Computed values

reaction in which aqueous H2O2 retains its O–O bond while splitting the Ge–N bond of a GeF3-NHGe(OH)3 cluster mimicking an oxidized germanium nitride surface, explicit solvation by 3 further H2O, 1 mol dm⁻³ etchant, by an associative mechanism / r2SCAN-D4/SMD//B3LYP-D4 (remark: this method missed its lab check; no saddle was found, so a constrained structure stands in for it) / Gibbs free energy of TS6 (Ge-N bond cleavage) relative to the separated reactants at 25 °C: -17.5 kJ/mol